Simulation summary

We ran r2SCAN on a Zn atom (bonded to 3 O; to 4 O without the defect; 3.52 Å from the defect) at an O vacancy holding one H (charge -1; as H on metal; the missing O was bonded to 1 In and 3 Zn; nearest metals Zn at 1.9 Å, Zn at 2.0 Å, Zn at 2.1 Å, In at 2.1 Å and Zn at 3.0 Å) in amorphous indium zinc oxide with an atomic In:Zn ratio of 1:3 (remark: such values missed their lab check; a learned potential made the glass; it may ionize in a larger cell; metals trap two of the electrons, and in HSE06 such forms are almost never as stable as charge +1) and found that its ⁶⁷Zn quadrupolar coupling constant C_Q is -20.8 MHz and its asymmetry ηQ of the quadrupole coupling tensor is 0.59.
When NH3 adsorbed on Ru(0001) precovered with 5.9 NH per nm² (1.02 nm² cell) is calculated with rev-vdW-DF2 (remark: this method missed its lab check on clean surfaces), the ΔE_ads (negative for stable adsorption) is -0.93 eV and the coverage-induced change in adsorption energy from the clean surface (positive if weaker) is 0.26 eV.
When an SnS-type monolayer of SnSe (at +4% strain along the zigzag axis with the other axis held, relaxed from a polar start) is calculated with r2SCAN (remark: not checked against measurements), the valence band edge Ev relative to the vacuum above the top surface is -4.977 eV and the conduction band minimum relative to the top vacuum level is -3.341 eV.
We ran scalar-relativistic CCSD(T) on a pair of neutral O and Ta atoms in vacuum (lowest electronic state found, relative to the separate atoms) (remark: not checked against measurements) and found that its potential energy of interaction with the atoms 0.2 Å apart is 9166.4 eV, its potential energy of interaction with the atoms 0.25 Å apart is 5599.7 eV, its potential energy of interaction with the atoms 0.3 Å apart is 3634.3 eV, its potential energy of interaction with the atoms 0.35 Å apart is 2424.3 eV, its potential energy of interaction with the atoms 0.4 Å apart is 1663.3 eV and its potential energy of interaction with the atoms 0.45 Å apart is 1176.4 eV.
When AlCl3 on the fluorinated (001) surface of monoclinic ZrO2 carrying 7.5 bridging F atoms per nm² (coverage 0.93 per nm², intact) is calculated with r2SCAN+rVV10, the Bader net charge on the adsorbed molecule or its fragments is 0.12 e and the adsorption-induced vacuum level shift is 0.68 eV.
We ran r2SCAN+rVV10 on a shorted capacitor of tetragonal (P4mm) BaTiO3 (001) between V(001) electrodes (17 cation planes thick, ending in BaO, bcc V strained to fit the film, abrupt single-domain model, polarity named as it started, at the interface that the polarization points away from) (remark: not checked against measurements; the electrode is strained by up to 5.9%; the film lost most of its polarization as it relaxed) and found that its areal density of contacts between oxygen in the film and vanadium in the electrode is 6.4 per nm², its shortest contact distance between film O and electrode V atoms is 1.81 Å, its interatomic distance averaged over O(film)···V(electrode) contacts is 1.81 Å, its areal density of contacts between barium in the film and vanadium in the electrode is 31.8 per nm², its shortest contact distance between film Ba and electrode V atoms is 2.87 Å and its interatomic distance averaged over Ba(film)···V(electrode) contacts is 3.48 Å.
We ran ωB97M-V//ωB97X-D3(BJ) on the NH2CHCH2NH2 + H⁻ channel of DEA to gaseous H2NCH2CH2NH2 (parent molecule: ethylenediamine) (remark: not checked against measurements) and found that its thermochemical threshold Eth(0 K) is 3.04 eV.
We ran B2GP-PLYP-D3(BJ)//ωB97X-D3(BJ) on the gas-phase dissociative electron attachment e⁻ + Te(tBu)2 → Te(tBu)⁻ + tBu (remark: not checked against measurements) and found that its thermochemical threshold Eth(0 K) is 0.18 eV.
When the reaction Ga* + 3 F* + CH3OH(g) → Ga vacancy + GaF2(OCH3)(g) + HF(g) at a top Ga atom (originally bonded to 5 F) on GaF3(01-12) slab at its fivefold-coordinated site (2.01 nm² cell) is calculated with rev-vdW-DF2//r2SCAN+rVV10 (remark: r2SCAN+rVV10 missed its lab check on which materials etch), the overall reaction energy per atom removed is 3.91 eV.
We ran r2SCAN+rVV10 on wurtzite GaN with Nd on 4.17% of the cation sites (stress-free, one quasi-random Ga46Nd2N48 cell) and found that its average Z*_Born(Ga) for directions perpendicular to c is 2.65 e, its mean c-axis Born effective charge of Ga is 2.78 e, its average Z*_Born(Nd) for directions perpendicular to c is 3.45 e, its mean c-axis Born effective charge of Nd is 3.67 e, its average Z*_Born(N) for directions perpendicular to c is -2.68 e and its mean c-axis Born effective charge of N is -2.82 e.
We ran transition-state theory on optB88-vdW//r2SCAN+rVV10 on the reaction AlEt3 → C6H14Al* + H* (by C-H scission; AlEt3 = triethylaluminium) at a full inhibitor layer of butanethiol (bound by BuSH → C4H9S* + ½ H2; 5.9 per nm²), less one molecule per cell, on clean Mo(110) surface (1.54 nm² cell, gas at 10 Pa) (remark: not checked against measurements; an unconfirmed saddle; the inhibitors move aside, over an unknown barrier; the top may be a constrained point on the way into the layer; with estimated vibrations) and found that its Arrhenius activation energy Ea with the adsorbed state as initial state, T = 250 °C is 2.02 eV, its log10(k/s⁻¹) from the adsorbed state at 250 °C is -8.8, its lg(k_rev/s⁻¹), T = 250 °C is 8.1 and its base-10 logarithm of the reactive sticking coefficient, 250 °C is -19.8.
When the surface reaction Co(CH2CHCH2)(CO)_ads → Co(CO)_ads + CH2CHCH2_ads at the Co/Si-terminated (110) surface of CoSi2 is calculated with rev-vdW-DF2 (remark: a much lower path may exist), the length of the breaking Co-C bond in the transition state is 2.66 Å, the magnitude of the TS imaginary frequency with the slab atoms held fixed is 104 cm⁻¹, the Bader charge on the adsorbate in the transition state (net) is -1.71 e and the ΔE_ZPE‡ for the forward reaction is -0.11 eV.